| compound | symmetry | system | method | remark | result |
|---|---|---|---|---|---|
| Ca₃SbAs | Pnma | hydrogen at an interstitial site (Hᵢ) | r²SCAN+rVV10, against HSE06's band edges | - | defect's donor level, below the conduction-band bottom 1.17 eV; defect's acceptor level, above the valence-band top 0.48 eV; defect's deepest level, from the nearer band edge 0.48 eV; formation energy of interstitial H⁺ at the valence-band top 0.59 eV |
| InAlO3 | R-3 | interstitial H | a hydrogen-like model (on r²SCAN's band mass) | a hydrogen-like estimate | defect's donor level, below the conduction-band bottom 0.03 eV; defect's deepest level, from the nearer band edge 0.03 eV |
| Nb2TeSe3I4 | P-1 | interstitial H | r²SCAN+rVV10, against HSE06's band edges | - | defect's donor level, below the conduction-band bottom 0.98 eV; defect's acceptor level, above the valence-band top 0.66 eV; defect's deepest level, from the nearer band edge 0.51 eV |
| AgCu₂TaTe₄ | P-42m | hydrogen at an interstitial site (Hᵢ) | r²SCAN+rVV10, against HSE06's band edges | - | defect's donor level, below the conduction-band bottom 1.27 eV; defect's acceptor level, above the valence-band top 0.84 eV; defect's deepest level, from the nearer band edge 0.83 eV; formation energy of interstitial H⁺ at the valence-band top 1.40 eV |
| Sr₂BeS₃ | Pnma | vanadium replacing strontium | r²SCAN, against HSE06's band edges | - | defect's donor level, below the conduction-band bottom 1.97 eV; defect's acceptor level, above the valence-band top 3.04 eV; depth of V's deepest level 1.32 eV |
| MgBe₁₂C₅N₂ | R-3m | hydrogen at an interstitial site (Hᵢ) | r²SCAN+rVV10, against HSE06's band edges | - | defect's donor level, below the conduction-band bottom 0.93 eV; defect's acceptor level, above the valence-band top 1.36 eV; defect's deepest level, from the nearer band edge 0.93 eV; formation energy of interstitial H⁺ at the valence-band top 2.02 eV |
| Be₂GeSiP₄ | I-42m | hydrogen at an interstitial site (Hᵢ) | a hydrogen-like model (on r²SCAN+rVV10's band mass) | a hydrogen-like estimate | defect's donor level, below the conduction-band bottom 0.04 eV; defect's deepest level, from the nearer band edge 0.04 eV |
| LaYTiO₅ | Pnma | aluminum replacing titanium (Al_Ti) | r²SCAN, against HSE06's band edges | - | defect's donor level, below the conduction-band bottom 4.03 eV; defect's acceptor level, above the valence-band top 1.15 eV; defect's deepest level, from the nearer band edge 1.15 eV |
| MgZn2Be2Te5 | P-4m2 | interstitial H | r²SCAN, against HSE06's band edges | - | defect's donor level, below the conduction-band bottom 1.78 eV; defect's acceptor level, above the valence-band top 0.67 eV; defect's deepest level, from the nearer band edge 0.67 eV; formation energy of interstitial H⁺ at the valence-band top, from H2 gas 1.44 eV |
| sulvanite-type Cu₃TaTe₄ | - | hydrogen at an interstitial site (Hᵢ) | r²SCAN, against HSE06's band edges | - | defect's donor level, below the conduction-band bottom 1.24 eV; defect's acceptor level, above the valence-band top 0.98 eV; defect's deepest level, from the nearer band edge 0.80 eV; formation energy of interstitial H⁺ at the valence-band top 1.28 eV |
| RbGeOF | Pna21 | Ga on Ge's site | r²SCAN+rVV10, against HSE06's band edges | - | defect's donor level, below the conduction-band bottom 2.53 eV; defect's acceptor level, above the valence-band top 2.07 eV; defect's deepest level, from the nearer band edge 2.07 eV |
| Zn₂AsCl | I-42d | lithium replacing zinc (Li_Zn) | r²SCAN+rVV10, against HSE06's band edges | - | defect's donor level, below the conduction-band bottom 1.27 eV; defect's acceptor level, above the valence-band top 1.10 eV; defect's deepest level, from the nearer band edge 1.10 eV |
| PbCrO₄ | I4₁/amd | potassium replacing lead (K_Pb) | r²SCAN, against HSE06's band edges | - | defect's donor level, below the conduction-band bottom 2.74 eV; defect's acceptor level, above the valence-band top 0.25 eV; defect's deepest level, from the nearer band edge 0.25 eV |
| LiBeSb | P6₃mc | hydrogen at an interstitial site (Hᵢ) | r²SCAN, against HSE06's band edges | - | defect's donor level, below the conduction-band bottom 1.21 eV; defect's acceptor level, above the valence-band top 0.12 eV; defect's deepest level, from the nearer band edge 0.12 eV; formation energy of interstitial H⁺ at the valence-band top 1.88 eV |
| SiAs | P6₃/mmc | hydrogen at an interstitial site (Hᵢ) | r²SCAN+rVV10, against HSE06's band edges | - | defect's donor level, below the conduction-band bottom 0.58 eV; defect's acceptor level, above the valence-band top 0.37 eV; defect's deepest level, from the nearer band edge 0.37 eV; formation energy of interstitial H⁺ at the valence-band top, from H2 gas 1.31 eV |
| BSe | P-3m1 | hydrogen at an interstitial site (Hᵢ) | r²SCAN+rVV10, against HSE06's band edges | relaxed again to a c axis 13% shorter than its try's | defect's donor level, below the conduction-band bottom 1.49 eV; defect's acceptor level, above the valence-band top 1.25 eV; defect's deepest level, from the nearer band edge 1.25 eV; formation energy of interstitial H⁺ at the valence-band top 1.61 eV |
| Li₃Cu₂Al₅Se₄S₆ | C222 | arsenic replacing selenium (As_Se) | r²SCAN, against HSE06's band edges | - | defect's donor level, below the conduction-band bottom 2.83 eV; defect's acceptor level, above the valence-band top 1.32 eV; defect's deepest level, from the nearer band edge 1.32 eV; peak energy of the acceptor's emission 1.57 eV; defect's classical barrier to capture 1.36 eV |
| Cu₂MgGeO₄ | P2/c | hydrogen at an interstitial site (Hᵢ) | r²SCAN, against HSE06's band edges | - | defect's donor level, below the conduction-band bottom 1.53 eV; defect's acceptor level, above the valence-band top 2.16 eV; defect's deepest level, from the nearer band edge 1.01 eV; formation energy of interstitial H⁺ at the valence-band top 0.49 eV |
| Al₂PI₂Br | I-42d | tellurium replacing iodine (Te_I) | r²SCAN, against HSE06's band edges | - | defect's donor level, below the conduction-band bottom 2.83 eV; defect's acceptor level, above the valence-band top 1.45 eV; defect's deepest level, from the nearer band edge 1.45 eV; peak of the defect's emission 1.47 eV; defect's classical barrier to capture 1.27 eV |
| SiTe2 | I-42d | Sb on Te's site | r²SCAN+rVV10, against HSE06's band edges | - | defect's donor level, below the conduction-band bottom 1.47 eV; dopant acceptor level above the valence-band top 0.94 eV; defect's deepest level, from the nearer band edge 0.61 eV |
| LaZnPO | P4/nmm | hydrogen at an interstitial site (Hᵢ) | r²SCAN, against HSE06's band edges | - | defect's donor level, below the conduction-band bottom 0.09 eV; defect's acceptor level, above the valence-band top 1.34 eV; defect's deepest level, from the nearer band edge 0.09 eV |
| YCuMg₃S₅ | Pnnm | copper vacancy (V_Cu) | r²SCAN, against HSE06's band edges | - | defect's donor level, below the conduction-band bottom 2.33 eV; defect's acceptor level, above the valence-band top 0.17 eV; defect's deepest level, from the nearer band edge 0.17 eV |
| CuBe₂InTe₄ | I-4 | hydrogen at an interstitial site (Hᵢ) | r²SCAN+rVV10, against HSE06's band edges | - | defect's donor level, below the conduction-band bottom 0.86 eV; defect's acceptor level, above the valence-band top 0.80 eV; defect's deepest level, from the nearer band edge 0.80 eV; formation energy of interstitial H⁺ at the valence-band top 1.24 eV |
| Cu₂SiSe₃ | Cc | hydrogen at an interstitial site (Hᵢ) | r²SCAN, against HSE06's band edges | - | defect's donor level, below the conduction-band bottom 0.95 eV; defect's acceptor level, above the valence-band top 0.45 eV; defect's deepest level, from the nearer band edge 0.45 eV; formation energy of interstitial H⁺ at the valence-band top 1.23 eV |